Computed values

TiV2Mo (F-43m), (110) surface, 8.6 Å film by mBEEF -> density of states within about 0.2 eV of the Fermi level 1.491 states/eV per atom
TaRh, (001) film, about 11 Å thick ({0001} on the underlying hexagonal axes), with Ir for the outermost Rh by r2SCAN -> density of states within about 0.2 eV of the Fermi level 0.633 states/eV per atom
Sc2Cu2Sn (Cmmm), (110) surface, 3.9 Å film by PBEsol (remark: doubtful) -> density of states within about 0.2 eV of the Fermi level 1.103 states/eV per atom
RuPt3, (110) slab, parent-cubic {100} orientation, with a thickness of about 10 Å by HSE06 -> density of states within about 0.2 eV of the Fermi level 0.786 states/eV per atom
V3W3Cr2 (Immm), (010) surface, 6.4 Å film by r2SCAN -> density of states within about 0.2 eV of the Fermi level 1.083 states/eV per atom
NiAu2In, (100) slab, ~8 Å slab cut parallel to the {110} planes of the tetragonal parent structure by WC (remark: doubtful) -> density of states within about 0.2 eV of the Fermi level 0.555 states/eV per atom
ZrCd(001) surface (P4/nmm), 8.9 Å slab by HISS -> density of states within about 0.2 eV of the Fermi level 1.232 states/eV per atom
Ca2PtAu(110) surface (P2_1/m), 10.2 Å slab by HISS -> density of states within about 0.2 eV of the Fermi level 0.296 states/eV per atom